Crystal & System & Theory & Remark & κ_lat at room temperature with the defect modeled as a pure force-constant perturbation [W/mK] \\
\hline
4H-carborundum & Ir incorporated on the Si sublattice (Ir_Si), 4H polytype, Si(h) site, q = +1, no phonon-carrier scattering, defect concentration 1×10²⁰ cm⁻³, directionally averaged & HSE06 (partly with r²SCAN force constants) + T-matrix and Boltzmann transport & the same calculation in r2SCAN missed its lab check on dopants that give free carriers; the defect's scattering is probably a little low; from a small supercell, whose images affect the defect strongly & 343 \\